LAK run on CdTe (110) surface, 7.0 Å film (remark: doubtful: it includes the strain energy of another functional's geometry) finished: surface formation energy = 0.31 J/m^2
MACE-MPA-0 (machine-learned potential) run on low cristobalite (SiO2), (100) surface plane, 12.6 Å film finished: surface formation energy = 1.79 J/m^2; vs observed: SiO2 (phase not stated): mean surface energy 0.287 J/m²
SevenNet-l3i5 (machine-learned potential) run on TiSi (100) surface in #65, 10.8 Å film finished: surface formation energy = 1.41 J/m^2
PET-OMat-S (machine-learned potential) run on CuAuSb (010) surface in #25, 14.7 Å film finished: surface formation energy = 0.59 J/m^2